First-principles data

Within r²SCAN+rVV10, one CO molecule in a-SiCN:H (39 at.% H, Si₃₆N₂₂C₂₈H₅₄) (at one cell's lowest site, centred 2.96 Å from the nearest atom of the undisturbed glass, closest contact C to H 2.66 Å) (remark: not checked against measurements; the glass is a bond-switching model; for the intact gas, which may also react with the glass) is found to have a solution energy E_sol (gas-phase reference, negative = bound) of -0.37 eV and a ΔZPE of dissolution of 0.02 eV.

Within rev-vdW-DF2 on r²SCAN+rVV10 geometries, one NH3 molecule in compacted SiO₂ glass (at one cell's lowest site, centred 2.07 Å from the nearest atom of the undisturbed glass, closest contact H to O 1.91 Å) (remark: not checked against measurements; the glass is a bond-switching model) is found to have a solution energy E_sol (gas-phase reference, negative = bound) of -0.66 eV.

Within PBE0-D3(BJ) on r²SCAN+rVV10 geometries, one HCl molecule in amorphous silicon oxycarbide with 9% C and no H (modelled as Si42C10O64) (at one cell's lowest site, centred 3.16 Å from the nearest atom of the undisturbed glass, closest contact H to O 1.96 Å) (remark: not checked against measurements; the glass is a bond-switching model; for the intact gas, which may also react with the glass) is found to have a solution energy E_sol (gas-phase reference, negative = bound) of -0.43 eV.

Interstitial Ar in CuAl₂ (space group I4/mcm) (most stable site, Ar next to 8 Al and 4 Cu, host Al displaced off the lattice sites, Ar taken from Ar gas) was studied in RPBE on rescaled r²SCAN geometries (remark: not checked against measurements; the small cell strains the interstitial, raising its energy), where its heat of solution without zero-point correction equals 5.92 eV and its solution energy E_sol with r²SCAN ZPE equals 5.95 eV.

Within DD-PBE0 on r²SCAN geometries, an interstitial Sr atom in amorphous hydrogenated silicon nitride, a-SiN:H, containing 20 at.% H (charge +2, Fermi level at mid-gap, mean over cells' lowest sites) (remark: not checked against measurements; the glass is a bond-switching model; the guest binds to a flaw of the glass in some cells) is found to have a dissolution energy with respect to a free Sr atom of -3.44 eV.

Within r2SCAN, an additional Ca atom in organosilicate glass (SiCOH) with a 25% fraction of CH₂ bridging groups (charge +2, Fermi level at mid-gap, mean over cells' lowest sites) (remark: not checked against measurements; the glass is a bond-switching model) is found to have a solution energy referenced to bulk Ca of -0.68 eV and a dissolution energy with respect to a free Ca atom of -2.79 eV.

Within PBEsol on r²SCAN geometries, an extra Ni atom in amorphous CaMgSi2O6 (charge +2, Fermi level at mid-gap, mean over cells' lowest sites) (remark: not checked against measurements; a learned potential made the glass) is found to have a solution energy referenced to bulk Ni of 2.50 eV and a dissolution energy with respect to a free Ni atom of -2.96 eV.

Interstitial Br in Mo (space group Im3̄m) (most stable site, Br taken from HBr with release of H2) was studied in PBEsol on rescaled r²SCAN geometries (remark: not checked against measurements; the small cell strains the interstitial, raising its energy), where its heat of solution without zero-point correction equals 8.57 eV and its solution energy E_sol with r²SCAN ZPE equals 8.59 eV.

Within r²SCAN+rVV10, one HCl molecule in hydrogenated amorphous silicon carbonitride (SiCN:H) with 21% H (modelled as Si46N32C26H28) (at one cell's lowest site, centred 1.6 Å from the nearest atom of the undisturbed glass, closest contact H to N 1.92 Å) (remark: not checked against measurements; the glass is a bond-switching model; bonds of the glass change; for the intact gas, which may also react with the glass; counted from a lower form of the glass) is found to have a solution energy E_sol (gas-phase reference, negative = bound) of -0.65 eV and a ΔZPE of dissolution of 0.05 eV.

Within PBEsol on r²SCAN geometries, an extra lanthanum atom in amorphous hydrogenated silicon carbide (a-SiC:H) with H content of 42% (charge 0, mean over cells' lowest sites) (remark: not checked against measurements; the glass is a bond-switching model; charge or spin leaves the guest in some cells; the glass settled further in some cells) is found to have a solution energy referenced to bulk La of 1.05 eV and a dissolution energy with respect to a free La atom of -3.69 eV.

Within DD-PBE0 on r²SCAN geometries, one excess Ga atom in hydrogenated a-SiCN at 39 at.% H (charge 0, mean over cells' lowest sites) (remark: not checked against measurements; the glass is a bond-switching model; the glass settled further in some cells) is found to have a dissolution energy with respect to a free Ga atom of -0.94 eV.

Within r2SCAN, a single Bi atom inserted into an organosilicate glass network (SiCOH) with a 2:3 ratio of methyl groups to Si atoms (charge 0, mean over cells' lowest sites) (remark: not checked against measurements; the glass is a bond-switching model) is found to have a solution energy referenced to bulk Bi of 2.29 eV and a dissolution energy with respect to a free Bi atom of 0.01 eV.

Within optB86b-vdW on r²SCAN geometries, Zr-site Cu in ZrN (space group Fm3̄m) (rich limits set by the pure elements or spontaneous vacancies, ignoring other compounds) (remark: not checked against measurements) is found to have an E_sol(Cu), Zr-rich, μ_Cu = E_bulk(Cu) of 3.89 eV and an E_sol(Cu), N-rich, μ_Cu = E_bulk(Cu) of 1.07 eV.

One NH3 molecule in hydrogenated amorphous silicon (a-Si:H) containing 10% hydrogen (H₁₂Si₁₀₈ supercell) (at one cell's lowest site, centred 2.73 Å from the nearest atom of the undisturbed glass, closest contact H to H 1.85 Å) was studied in r²SCAN+rVV10 (remark: not checked against measurements; a learned potential made the glass; bonds of the glass change), where its solution energy E_sol (gas-phase reference, negative = bound) equals -1.26 eV and its ΔZPE of dissolution equals 0.13 eV.

an additional molybdenum atom in the amorphous La₂O₃ matrix (charge +3, Fermi level at mid-gap, mean over cells' lowest sites) was studied in HSE06 on r²SCAN geometries (remark: not checked against measurements; a learned potential made the glass; the glass settled further in some cells; this method may prefer other sites), where its dissolution energy with respect to a free Mo atom equals -5.48 eV.

Within DD-PBE0 on r²SCAN geometries, an added Ru atom in a-SiOCN (11% H) (charge +3, Fermi level at mid-gap, mean over cells' lowest sites) (remark: not checked against measurements; the glass is a bond-switching model) is found to have a dissolution energy with respect to a free Ru atom of 3.19 eV.

an additional copper atom in the amorphous Y₂Si₂O₇ matrix (charge +1, Fermi level at mid-gap, mean over cells' lowest sites) was studied in PBEsol on r²SCAN geometries (remark: not checked against measurements; a learned potential made the glass; the glass settled further in some cells), where its solution energy referenced to bulk Cu equals 1.29 eV and its dissolution energy with respect to a free Cu atom equals -2.78 eV.

Oxygen trapped by the silicon vacancy in Ti₅Si₃ (space group P6₃/mcm) (O next to 3 Ti, including the vacancy's formation, O taken from H2O with release of H2, removed Si referred to the pure element) was studied in PBEsol on rescaled r²SCAN geometries (remark: not checked against measurements; a site further from the vacancy may bind it more), where its heat of solution without zero-point correction equals 1.93 eV and its solution energy E_sol with r²SCAN ZPE equals 1.69 eV.

Within RPBE on rescaled r²SCAN geometries, the H–vacancy complex in Al (space group Fm3̄m) (H next to 3 Al, including the vacancy's formation, H taken from H2 gas) (remark: not checked against measurements) is found to have a heat of solution without zero-point correction of 1.11 eV and a solution energy E_sol with r²SCAN ZPE of 1.14 eV.

Within PBE0-D3(BJ) on r²SCAN+rVV10 geometries, one Xe atom in fluorosilicate glass (SiOF) with 7 atomic percent fluorine (model composition Si₃₆F₈O₆₈) (at one cell's lowest site, centred 3.61 Å from the nearest atom of the undisturbed glass, closest contact Xe to F 3.64 Å) (remark: not checked against measurements; the glass is a bond-switching model) is found to have a solution energy E_sol (gas-phase reference, negative = bound) of -0.43 eV.

Within DD-PBE0 on r²SCAN geometries, one excess Ir atom in hydrogenated a-SiCN at 39 at.% H (charge +3, Fermi level at mid-gap, mean over cells' lowest sites) (remark: not checked against measurements; the glass is a bond-switching model; the glass settled further in some cells) is found to have a dissolution energy with respect to a free Ir atom of 0.08 eV.

Within r²SCAN+rVV10 on rescaled r²SCAN geometries, nitrogen trapped by the palladium vacancy in Pd₂Si (space group P6̄2m) (the lowest of the inequivalent Pd sites, N next to 2 Si, including the vacancy's formation, N taken from NH3 with release of H2, removed Pd referred to the pure element) (remark: not checked against measurements) is found to have a heat of solution without zero-point correction of 3.97 eV and a solution energy E_sol with r²SCAN ZPE of 3.53 eV.

Interstitial P in W (space group Im3̄m) (most stable site, P next to 6 W, P taken from PH3 with release of H2) was studied in r2SCAN (remark: not checked against measurements), where its heat of solution without zero-point correction equals 5.82 eV and its E_sol (with ZPE) equals 5.67 eV.

Within RPBE on r²SCAN geometries, interstitial Ag in TiAlN₂ (space group I4₁/amd) (an ordered alloy) (remark: not checked against measurements) is found to have a solution energy of Ag relative to bulk Ag of 11.16 eV.